Simulation summary

At the DFT (r2SCAN) level, the Co-Ni-Al compound Co₄Ni₂Al₉ in R3, rhombohedral shows an enthalpy of formation of -0.5 eV/atom.
At the SevenNet-0 (machine-learned potential) level, the Sc-Bi compound Sc₅Bi in Cmmm, orthorhombic shows an enthalpy of formation of -0.3 eV/atom.
According to hybrid DFT (HSE06), Sb₄SiS₈ in F4̄3m, cubic has an enthalpy of formation of -0.3 eV/atom.
According to optB86b-vdW, zirconium gallium antimonide (Zr₆GaSb₂) in P6̄2m, hexagonal (remark: doubtful: it includes the strain energy of another functional's geometry) has an enthalpy of formation of -0.7 eV/atom.
According to DFT (LDA), TiTa2Mo3 in P4/mmm (remark: doubtful: it includes the strain energy of another functional's geometry) has an enthalpy of formation of -0.1 eV/atom.
According to hybrid DFT (HSE06), the Y-Sc-Pd compound YSc₂Pd₃ in P4/mmm, tetragonal (remark: doubtful: it includes the strain energy of another functional's geometry) has an enthalpy of formation of -1.0 eV/atom.
According to PET-MAD-S 1.6 (machine-learned potential), the Hf-Cu-Zn compound HfCu₄Zn₄ in I4/mmm, tetragonal (remark: doubtful: it relaxed to a cell whose proportions differ from the given one's by over 8%) has an enthalpy of formation of -0.1 eV/atom.
At the DFT-PBEsol level, the Fe-Pt-Cu-Ni compound Fe₄Pt₃CuNi in Cm, monoclinic shows an enthalpy of formation of -0.1 eV/atom.
According to SevenNet-l3i5 (machine-learned potential), Zn₄SSeTe₂ in Amm2, orthorhombic has an enthalpy of formation of -0.6 eV/atom.
At the DFT (LDA) level, calcium gold germanide (CaAu₅Ge₂) in Immm, orthorhombic (remark: doubtful: it includes the strain energy of another functional's geometry) shows an enthalpy of formation of -0.3 eV/atom.
According to PET-OMat-S (machine-learned potential), Al₃P₂Sb in Imm2, orthorhombic has an enthalpy of formation of -0.4 eV/atom.
At the WC level, the Sc-Cu-Zn compound Sc₆Cu₅Zn in Cmmm, orthorhombic (remark: doubtful: it includes the strain energy of another functional's geometry) shows an enthalpy of formation of -0.3 eV/atom.
According to DFT-PBEsol, the W-Ir-Al compound WIr₂Al₈ in Immm, orthorhombic has an enthalpy of formation of -0.5 eV/atom.
According to DFT (r2SCAN), the Ir-Rh-Pt compound Ir₃Rh₃Pt in R3̄, rhombohedral has an enthalpy of formation of 0.0 eV/atom.
At the DFT-PBEsol level, CaY5Se6 in C2/m shows an enthalpy of formation of -1.9 eV/atom.
At the hybrid DFT (HSE06) level, In2AlF6 in C2/m (remark: doubtful: it includes the strain energy of another functional's geometry) shows an enthalpy of formation of -2.8 eV/atom.
At the r2SCAN-L level, calcium palladium antimonide (Ca₂Pd₆Sb) in C2/m, monoclinic (remark: doubtful: it includes the strain energy of another functional's geometry) shows an enthalpy of formation of -0.6 eV/atom.
According to DFT (r2SCAN), Sn₂SiTe₃S in Cm, monoclinic has an enthalpy of formation of -0.2 eV/atom.
At the DFT (r2SCAN) level, MgLaZnIn2 in I-4m2 shows an enthalpy of formation of -0.4 eV/atom.
According to DFT (r2SCAN), Y₄Sb₃Bi in Pm3̄m, cubic has an enthalpy of formation of -1.3 eV/atom.
At the SevenNet-l3i5 (machine-learned potential) level, TiNbC in R3m shows an enthalpy of formation of -0.6 eV/atom.
At the r2SCAN+SOC level, AlIn₅N₄P₂ in P3m1, trigonal shows an enthalpy of formation of -0.2 eV/atom.
At the r2SCAN+D3(BJ) level, niobium rhenium selenide (Nb₃ReSe₈) in Cm, monoclinic shows an enthalpy of formation of -0.9 eV/atom.
According to DFT-PBEsol, the Co-Ni-Cu compound CoNi₃Cu₃ in Imm2, orthorhombic has an enthalpy of formation of 0.1 eV/atom.